Computed values

Calculations on orthorhombic SrMg2Cu (Cmcm) with r2SCAN yield a ħω_p of 4.46 eV, a root-mean-square Fermi velocity of 5.95 ×10⁵ m/s, an interconnect figure of merit ρλ of 16.1 ×10⁻¹⁶ Ω m², a lowest Drude plasma frequency of 3.53 eV, a maximum Drude plasma frequency of 4.98 eV and a best-axis ρλ of 12.9 ×10⁻¹⁶ Ω m².

Calculations on monoclinic C8H5FeNO2S (P2_1/m) with r2SCAN+rVV10 yield a c-axis hole effective mass of 5.2 m_0.

With HSE06, we obtain for monoclinic Rb2LaNpSe4 (P2/m) a calculated bandgap energy of 1.77 eV.

With r2SCAN+rVV10, we obtain for monoclinic MgSiSe3 (P2_1/c) a hydrostatic pressure coefficient of the energy gap of -13.0 meV/GPa, a calculated slope of Eg versus the natural logarithm of volume of 0.30 eV and a bulk modulus under hydrostatic loading of 22.8 GPa.

Calculations on tetragonal Sc4Pd3Ag (P4/mmm) with r2SCAN yield a CIE 1976 lightness of 70, an a* value of 11, a yellowness (b*) of 26 and a C*ab of 28.

Calculations on Sr2MnNbO6 (I4/m) with HSE06 yield a maximum absolute site-projected moment within Mn spheres of 3.27 μB.

With r2SCAN, we obtain for monoclinic Sr3Pd2Cu4 (C2/m) a mean atoms-in-molecules (AIM) charge on Sr of 1.37 e, a mean atoms-in-molecules (AIM) charge on Pd of -1.05 e and a mean atoms-in-molecules (AIM) charge on Cu of -0.50 e.

Calculations on orthorhombic Rb2PtAs2 (Cmcm) with r2SCAN+rVV10 yield an elastic modulus c44 of 15.1 GPa, an elastic modulus c55 of 8.9 GPa and an elastic modulus c66 of 15.6 GPa.